Within SevenNet-l3i5 (machine-learned potential), cubic GaIr₇ (space group Fm3̄m) is found to have a bulk modulus K of 335 GPa.
Within DFT-r2SCAN, the (110) surface of FeRhCoGa (space group F-43m) (4.1 Å film) is found to have a work function φ of 4.55 eV.
Within DFT-PBEsol, Zn substituting for Sn (Zn_Sn) in cubic SnCu₅ (space group F4̄3m) (1 out of 4) is found to have a substitution energy of 0.37 eV.
Within r2SCAN+D3(BJ), a neutral Sn-site vacancy (V_Sn) in monoclinic SnZnKCs (space group P2₁/m) (32-atom simulation cell) is found to have a net spin magnetic moment per cell of 0.000 μB and a max. atomic spin moment ms of 0.021 μB.